DFT-r2SCAN predicts that Co at a substitutional site (Co_Zr) in zirconium in P6₃/mmc, No. 194 has a local magnetic moment on Co of 1.74 μ_B, a relaxation volume of -11.7 Å³ and a shortest cobalt-zirconium distance of 2.80 Å. PBEsol on r2SCAN geometries predicts that Si-site Co (Co_Si) in tantalum disilicide in P6₂22, No. 180 has a local magnetic moment on Co of 0.0 μ_B. PBEsol on r2SCAN geometries predicts that Co diffusion by exchange with a vacancy in elemental tantalum in Im3̄m, No. 229 (occupying the Ta lattice site, associated with a missing Ta atom) has a Co magnetic moment in the lowest-energy configuration of 0.0 μ_B. RPBE on r2SCAN geometries predicts that diffusion of interstitial Co in molybdenum monocarbide in P6̄m2, No. 187 has a μ(Co) at the transition state of 0.0 μ_B.